First-principles data

r2SCAN+rVV10//rev-vdW-DF2 predicts that the reaction cyclo[C(C(CH)(CH2))CCHC(CH2)CHCH]* → cyclo[C(C(C)(CH2))CCHC(CH2)CHCH]* + H* on Ru(10-15) (remark: the same calculation in rev-vdW-DF2 missed its lab check) has a reaction barrier measured from the adsorbed reactant of 0.96 eV.